r²SCAN gives W$_3$V$_2$Nb$_3$ [Immm] a bulk modulus K of 225 GPa.